CaMgS2 (space group Pmmn) / r2SCAN / density 2.479 g/cm³ / mean distance to the nearest neighbour 2.521 Å / lattice constant a 3.848 Å / lattice constant b 4.884 Å / lattice constant c 9.161 Å / mean distance from the Ca site to its 7 nearest neighbours 3.031 Å
Ru8Ga (space group I4/mmm) / r2SCAN / density 11.85 g/cm³ / mean distance to the nearest neighbour 2.598 Å / lattice constant a 8.065 Å / lattice constant c 3.786 Å / mean distance from the Ru site to its 12 nearest neighbours 2.679 Å
NaPtTl2F6 (space group I4/mmm) / r2SCAN / density 7.754 g/cm³ / mean distance to the nearest neighbour 2.256 Å / lattice constant a 5.944 Å / mean distance from the Pt site to its 6 nearest neighbours 2.079 Å
BeZnPb2As4 (space group C2) / r2SCAN / density 6.553 g/cm³ / mean distance to the nearest neighbour 2.412 Å
C12H4F4Br2O2 (space group P-1) / r2SCAN+D3(BJ) / density 2.241 g/cm³ / mean distance to the nearest neighbour 1.282 Å / lattice constant a 5.699 Å / lattice constant b 5.878 Å / lattice constant c 9.494 Å / mean distance from the Br site to its first shell of neighbours 1.873 Å
LaMnSiN (space group P4/nmm), spins alternating (110) planes / PBEsol / density 6.428 g/cm³ / mean distance to the nearest neighbour 2.093 Å
Ti2TaNi (space group P4/mmm) / r2SCAN / density 8.971 g/cm³ / mean distance to the nearest neighbour 2.679 Å / lattice constant a 2.930 Å / lattice constant c 7.231 Å / mean distance from the Ni site to its 8 nearest neighbours 2.603 Å
BeCu2SiS4 (space group Ama2) / HSE06 / density 3.591 g/cm³ / mean distance to the nearest neighbour 2.157 Å / lattice constant a 7.351 Å / lattice constant b 7.356 Å / lattice constant c 10.00 Å